Computed values

Compound & Symmetry & Case & Functional & Remark & Result & measured \\
\hline
orthorhombic LaYPd2In4 & Amm2 & - & r2SCAN & - & cell length a 7.484 Å; unit cell dimension b 4.592 Å; unit-cell parameter c 10.68 Å; theoretical density 8.141 g/cm3; nearest-neighbor distance averaged over all atoms 2.842 Å; smallest interatomic separation 2.767 Å & - \\
monoclinic Sn3Se2S4 & Cm & - & rev-vdW-DF2 & doubtful & electron effective mass m* 0.40 m_e & - \\
tetragonal CdIn2SnAs4 & I-42m & - & r2SCAN & - & C44 36.65 GPa; Poisson's ratio νH in the Hill approximation 0.292; vL (polycrystal) 4.086 km/s; polycrystalline transverse sound velocity 2.213 km/s; elastic-constant Debye temperature TD 240.8 K & - \\
tetragonal Ag2Cu5 & I4/mmm & (001) slab, slab thickness = 11.9 Å & PBEsol & - & WF 4.4 eV & - \\
Sc2HfIr9 & P4/mmm & Cu substituting for Ir (site 1 of 4), 1 in 18 & r2SCAN+rVV10 & - & substitution energy E_sub 0.7 eV & - \\
Gd2S3-type Y2O3 & - & (001) slab, slab thickness = 19.2 Å & r2SCAN+rVV10 & - & E_surf 2.3 J m-2 & Y2O3 (cubic, Ia-3): mean surface energy 1.66 J/m² (surface enthalpy) \\
triclinic BaMnP2O7 & P-1 & neutral P on the Mn site, cell size N_atoms = 44 & HSE06 & - & theoretical widest gap in the density of states around EF 2.988 eV; theoretical highest occupied to lowest unoccupied eigenvalue gap 2.988 eV; total spin moment per cell 16 μB; max. atomic spin moment ms 4.419 μB & - \\
orthorhombic ScSCl & Pmmn & sheet, 3 monolayers & rev-vdW-DF2 & doubtful & electron effective mass m* 0.81 m_e & - \\